First-principles data

[HSE06 hybrid DFT] AgRbTe₂Zn (space group Cmme, no. 67): theoretical band gap = 2.4 eV
[r2SCAN meta-GGA] B₁₂KY (space group Fm3̄m, no. 225): field gradient Vzz (K) = 0.00 ×10²¹ V/m², field gradient Vzz (Y) = 0.00 ×10²¹ V/m², field gradient Vzz (B) = -1.23 ×10²¹ V/m², field gradient's asymmetry (B) = 0.34, quadrupole coupling size (B) = 1.21 MHz, highest NQR line (B) = 0.617 MHz
[r2SCAN+rVV10] F₆H₃OP (space group P1̄, no. 2): energy above hull = 0.0 meV/atom, cohesive energy = 3.90 eV/atom, density = 2.72 g/cm³
[r2SCAN+rVV10] molybdenyl nitrate (space group P2₁/c, no. 14): mean Bader charge (Mo) = 2.76 e, mean Bader charge (N) = 0.91 e, mean Bader charge (O) = -0.57 e
[r2SCAN+U] Ba₃CaMo₂O₉ (space group C2, no. 5): bulk over shear modulus = 1.64, longitudinal sound speed = 5.96 km/s, transverse sound speed = 3.46 km/s, mean sound speed = 3.84 km/s, Debye temperature = 468 K, minimum lattice thermal conductivity = 1.2 W/(m K)
[r2SCAN meta-GGA] AuBiCa₄ (space group P2₁/m, no. 11): mean Bader charge (Ca) = 1.26 e, mean Bader charge (Au) = -2.79 e, mean Bader charge (Bi) = -2.25 e
[r2SCAN meta-GGA] GeO₄Rh (space group I4₁md, no. 109): interband ε2 (3 eV) = 2.7, interband ε2 (5 eV) = 6.7
[r2SCAN+rVV10] F₄O₂Rh (space group P1̄, no. 2): elastic constant (C11) = 127 GPa, elastic constant (C12) = 17.7 GPa, elastic constant (C13) = 7.0 GPa, elastic constant (C22) = 28.0 GPa, elastic constant (C23) = 8.8 GPa, elastic constant (C33) = 23.6 GPa
[r2SCAN meta-GGA] Al₂CaF₉K (space group C222₁, no. 20): r2SCAN gap without the coupling = 8.35 eV
[r2SCAN+rVV10] CdCl₂O₂Pb₂ (space group C2/m, no. 12): mean Bader basin volume (Pb) = 24.5 Å³, mean Bader basin volume (Cd) = 15.2 Å³, mean Bader basin volume (O) = 13.7 Å³, mean Bader basin volume (Cl) = 29.0 Å³
[r2SCAN+rVV10] C₂H₆GaI₃Se (space group P2₁/c, no. 14): electrons per atom (filled shells, Ga 4s) = 1.1, band centre from the valence band top (filled shells, Ga 4s) = -6.69 eV, electrons per atom (filled shells, Ga 4p) = 1.8, electrons per atom (filled shells, C 2p) = 3.4, electrons per atom (filled shells, H 1s) = 0.6, band centre from the valence band top (filled shells, H 1s) = -5.30 eV
[r2SCAN meta-GGA] CoTaTi₂ (space group P4/mmm, no. 123): interband ε2 (0.5 eV) = 63, interband ε2 (0.75 eV) = 53, interband ε2 (1 eV) = 41, interband ε2 (1.25 eV) = 37, interband ε2 (1.5 eV) = 35, interband ε2 (2 eV) = 23
[r2SCAN meta-GGA] Ce2AgS4 (space group Fdd2): nearest neighbours (Ag–S) = 2.46 Å, nearest neighbours (Ce–S) = 2.81 Å
[r2SCAN meta-GGA] Be₂Pa₃Si₄ (space group C2/m, no. 12): colour CIELAB (L*) = 72, colour CIELAB (a*) = 2, colour CIELAB (b*) = -7, colour CIELAB (C*) = 8
[r2SCAN meta-GGA] Ir₂SiZn (space group Fm3̄m, no. 225): volume = 13 Å³ per atom
[HSE06 hybrid DFT] Cs2NaAlBr6 (space group P-3m1): theoretical band gap = 4.4 eV
[r2SCAN+rVV10] Gd[B(OH)₄](SO₄)·2H₂O (space group P2₁/m, no. 11): net moment = 0.3 μB per atom
[r2SCAN shifted to the HSE06 gap] Ca₈Ge₅O₂₈Si₃Zn₄ (space group P1, no. 1): refractive index at long wavelengths = 1.72, electronic permittivity = 2.97, refractive index at 589 nm = 1.74, birefringence at long wavelengths = 0.018, birefringence at 589 nm = 0.018, Abbe number = 53
[r2SCAN meta-GGA] NiSi₃Y₂ (space group P6/mmm, no. 191): mean interband ε2 from 800 to 2500 nm = 16
[r2SCAN meta-GGA] defect chalcopyrite HgGa2S4 (space group I-4): field gradient Vzz (S) = -9.13 ×10²¹ V/m², field gradient's asymmetry (S) = 0.39, quadrupole coupling size (S) = 15.3 MHz, highest NQR line (S) = 7.86 MHz
[r2SCAN meta-GGA] Cs₄Np₃O₁₀ (space group I4/mmm, no. 139): net spin moment (with spin-orbit coupling) = 4.70 μB per formula unit
[r2SCAN meta-GGA] AsNi₅Zn₂ (space group I4/mmm, no. 139): states at the Fermi level per eV per atom of its element (Ni 3d) = 0.71, states at the Fermi level per eV per atom of its element (Zn 3d) = 0.015, states at the Fermi level per eV per atom of its element (As 4s) = 0.089, states at the Fermi level per eV per atom of its element (As 4p) = 0.28
[r2SCAN+U shifted to the HSE06 gap] CaFeO₁₂P₃Sn (space group R3c, no. 161): refractive index at 589 nm (across c) = 1.69, refractive index at 589 nm (along c) = 1.71
[r2SCAN meta-GGA] La₃PdRu (space group P1̄, no. 2): mean Bader charge (La) = 1.01 e, mean Bader charge (Ru) = -1.58 e, mean Bader charge (Pd) = -1.44 e